Simulation summary

## Ta4Nb2Mo (Cmmm)
LDA results
D(E) averaged from about 0.4 eV below to about 0.4 eV above EF: 0.932 states/eV per atom
alloy formation enthalpy from the P6/mmm parent compounds Ta4Nb3 and Ta4Mo3: -4.900 meV per atom

## intermetallic In3Pt2 (C2/m)
HSEsol results
D(E) averaged from about 0.4 eV below to about 0.4 eV above EF: 0.188 states/eV per atom